First-principles data

orthorhombic Al₄P₃As (#38), neutral missing P atom (VP) (site 1 of 4), 32 atoms per supercell by vdW-DF-C09 => calculated E_gap (HOMO-LUMO) 0.000 eV
monoclinic PtPdS₄ (#14) by LDA => calculated E_gap (HOMO-LUMO) 0.122 eV
rhombohedral Zn₇S₆Te (#160), neutral antisite Te on the Zn sublattice (TeZn) (site 2 of 7), 42 atoms per supercell by r²SCAN => calculated E_gap (HOMO-LUMO) 0.148 eV
chalcopyrite ZnSnP₂ (#122), Nb incorporated on the Sn sublattice (NbSn), 1/8 substitution by HSE06 => calculated E_gap (HOMO-LUMO) 0.660 eV, net spin magnetisation per cell 1 Bohr magnetons, largest atomic spin magnetic moment 0.668 Bohr magnetons